{"formula": "asymmetric tilt grain boundary in fcc Cu with tilt axis [110], θ = 45.0° and GB planes (-2 2 7)/(-5 5 3)", "xc": "PBEsol + Landauer transport", "remark": "the same calculation in r2SCAN missed its lab check; a lower structure may exist; may depend on the cell's size; may not be converged", "specific resistance (resistance × area) [fΩ m²]": 0.171, "average reflection probability R for electrons incident from the (-2 2 7) grain [%]": 16.4, "average reflection probability R for electrons incident from the (-5 5 3) grain [%]": 15.9, "G/A (Landauer) [×10¹⁵ S/m²]": 0.9478}
{"formula": "(21-34) twin grain boundary in hcp ruthenium", "xc": "PBEsol + Landauer transport", "remark": "the same calculation in r2SCAN missed its lab check", "specific resistance (resistance × area) [fΩ m²]": 0.635, "mean probability of electron backscattering at the interface [%]": 52.0, "G/A (Landauer) [×10¹⁵ S/m²]": 0.8200}
{"formula": "Al-terminated θ-CuAl2(110) / CsCl-type IrAl(110) junction", "case": "listed bottom to top, common cell with 5:8 surface unit cells, peak strain 0.1%, successive crystals' close-packed directions rotated 22°", "xc": "PBEsol with spin–orbit coupling + Landauer transport", "remark": "the same calculation in r2SCAN missed its lab check on sharp joins of pure metals; an idealized interface; may not be converged; a lower structure may exist", "specific resistance (resistance × area) [fΩ m²]": 5.02, "mean electron reflection coefficient for incidence from the bottom CuAl2 layer [%]": 85.0, "mean backscattering probability for electrons from the upper IrAl [%]": 54.0, "G/A (Landauer) [×10¹⁵ S/m²]": 0.1384}
{"formula": "Σ53 (6-41)[11-2] symmetric tilt grain boundary in fcc Al", "xc": "r2SCAN + Landauer transport", "remark": "this method missed its lab check", "specific resistance (resistance × area) [fΩ m²]": 0.386, "mean probability of electron backscattering at the interface [%]": 34.9, "G/A (Landauer) [×10¹⁵ S/m²]": 0.9050}
{"formula": "hcp Ru(0001) / 4 atomic planes of bcc Mo(110) / hcp Ru(0001) junction", "case": "lowest layer named first, shared in-plane supercell holding 15:14:15 surface cells, peak strain 1.8%, angle between close-packed rows across the lower interface 11°, across the upper 11°", "xc": "r2SCAN + Landauer transport", "remark": "this method missed its lab check on sharp joins of pure metals; an idealized interface", "specific resistance (resistance × area) [fΩ m²]": 1.39, "mean probability of electron backscattering at the interface [%]": 69.9, "G/A (Landauer) [×10¹⁵ S/m²]": 0.5026}
{"formula": "fcc Rh Σ9[1-10](221) STGB", "xc": "r2SCAN + Landauer transport", "remark": "this method missed its lab check", "specific resistance (resistance × area) [fΩ m²]": 0.407, "mean probability of electron backscattering at the interface [%]": 47.9, "G/A (Landauer) [×10¹⁵ S/m²]": 1.177}
{"formula": "bcc Mo(110) / B32 LiAl(110) junction", "case": "stack given from the bottom up, 4/1 in-plane cell matching, maximum strain 0.3%, parallel close-packed rows", "xc": "r2SCAN + Landauer transport", "remark": "this method missed its lab check on sharp joins of pure metals; an idealized interface; sensitive to the cell, as the crystal has few channels", "specific resistance (resistance × area) [fΩ m²]": 14.8, "mean probability of electron backscattering into the lower Mo for incidence from that side [%]": 95.2, "mean backscattering probability for electrons from the upper LiAl [%]": 70.1, "G/A (Landauer) [×10¹⁵ S/m²]": 0.05576}
{"formula": "hcp Ru(0001) / Sc-terminated C15 Al2Sc(111) junction", "case": "stack given from the bottom up, 4/1 in-plane cell matching, maximum strain 0.6%, parallel close-packed rows", "xc": "r2SCAN + Landauer transport", "remark": "this method missed its lab check on sharp joins of pure metals; an idealized interface", "specific resistance (resistance × area) [fΩ m²]": 2.52, "mean probability of electron backscattering into the lower Ru for incidence from that side [%]": 84.1, "mean backscattering probability for electrons from the upper Al2Sc [%]": 51.3, "G/A (Landauer) [×10¹⁵ S/m²]": 0.2682}
{"formula": "Σ5 (001) twist grain boundary in CsCl-type RhAl", "xc": "LAK + Landauer transport", "remark": "the same calculation in r2SCAN missed its lab check on pure metals' clean boundaries", "specific resistance (resistance × area) [fΩ m²]": 3.84, "mean probability of electron backscattering at the interface [%]": 63.5, "G/A (Landauer) [×10¹⁵ S/m²]": 0.1653}
{"formula": "asymmetric 52.2° grain boundary (5 -11 3)/(-5 -9 7) (Σ31) in CsCl-type IrAl", "xc": "r2SCAN + Landauer transport", "remark": "this method missed its lab check on pure metals' clean boundaries; may depend on the cell's size; a form of nearly equal energy has another resistance; may not be converged", "specific resistance (resistance × area) [fΩ m²]": 10.1, "average reflection probability R for electrons incident from the (5 -11 3) grain [%]": 76.0, "average reflection probability R for electrons incident from the (-5 -9 7) grain [%]": 75.6, "G/A (Landauer) [×10¹⁵ S/m²]": 0.07522}
{"formula": "asymmetric 27.8° grain boundary (2 -8 7)/(-10 4 1) (Σ13) in fluorite PtAl2", "xc": "PBEsol with spin–orbit coupling + Landauer transport", "remark": "the same calculation in r2SCAN missed its lab check on pure metals' clean boundaries; may depend on the cell's size; may not be converged", "specific resistance (resistance × area) [fΩ m²]": 1.02, "average reflection probability R for electrons incident from the (2 -8 7) grain [%]": 46.8, "average reflection probability R for electrons incident from the (-10 4 1) grain [%]": 47.4, "G/A (Landauer) [×10¹⁵ S/m²]": 0.4602}
{"formula": "Ni substituting for Al at the asymmetric 52.2° grain boundary (3 -4 0)/(2 -11 10) (Σ75) in CsCl-type NiAl", "case": "lowest arrangement found, 1.63 antisite atoms per nm²", "xc": "r2SCAN + Landauer transport", "remark": "this method missed its lab check on pure metals' clean boundaries; may depend on the cell's size; may not be converged", "specific resistance (resistance × area) [fΩ m²]": 0.746, "average reflection probability R for electrons incident from the (3 -4 0) grain [%]": 43.2, "average reflection probability R for electrons incident from the (2 -11 10) grain [%]": 43.7, "G/A (Landauer) [×10¹⁵ S/m²]": 0.5827}